Simulation summary

[DFT-r2SCAN] P substituting for Ru at the Σ3 (111)[1-10] symmetric tilt grain boundary in CsCl-type RuAl, 1.62 solute atoms per nm² (remark: not checked against measurements): segregation energy from the same sort of site in bulk RuAl (negative if bound) (most stable site) = -1.79 eV